DFT results

According to RPBE, the (010) facet of Mg5N3 in Cmcm has an adsorption energy of C by RPBE of 2.87 eV.
According to RPBE, the (001) facet of Nb2Ni5Pd in P21/m has an adsorption energy of C by RPBE of 3.42 eV, an adsorption energy of O by RPBE of -0.51 eV and an adsorption energy of C less that of O by RPBE of 3.93 eV.
According to RPBE, the (101) facet of MoPt2-type VPt2 in Immm has an adsorption energy of C by RPBE of 1.95 eV, an adsorption energy of CH3 by RPBE of 0.64 eV and an adsorption energy of C less that of CH3 by RPBE of 1.31 eV.
At the RPBE level, the (210) facet of RhPdGa in Pnma shows an adsorption energy of C by RPBE of 1.61 eV.
According to RPBE, the (210) facet of CoNiSi in Pnma has an adsorption energy of C by RPBE of 2.45 eV, an adsorption energy of O by RPBE of -0.16 eV and an adsorption energy of C less that of O by RPBE of 2.61 eV.
According to RPBE, the (001) surface of Sr3ZrTi2N6 in Pmmn has an adsorption energy of C by RPBE of 2.89 eV.
At the RPBE level, the (112) facet of LaNiRhGa2 in P4/nmm shows an adsorption energy of C by RPBE of 2.51 eV.
At the RPBE level, the (112) facet of MgCuGa2 in Cmcm (slab: large) (remark: relaxed again to a volume 8% larger than its try's) shows an adsorption energy of C by RPBE of 3.15 eV, an adsorption energy of CO by RPBE of -0.59 eV and an adsorption energy of C less that of CO by RPBE of 3.75 eV.
At the RPBE level, the (001) surface of Pt4AgAu in C2/m shows an adsorption energy of C by RPBE of 4.53 eV, an adsorption energy of CH3 by RPBE of 1.05 eV and an adsorption energy of C less that of CH3 by RPBE of 3.48 eV.
According to RPBE, the (0001) facet of Er3Ni13B2 in P6/mmm has an adsorption energy of C by RPBE of 2.03 eV.
At the RPBE level, Ni3B (trinickel boride) in Pnma (remark: +2.20 eV and +1.37 eV on other faces) shows an adsorption energy of C by RPBE of 2.10 eV.
At the RPBE level, the (101) facet of LuNiSn in Pnma shows an adsorption energy of C by RPBE of 2.20 eV.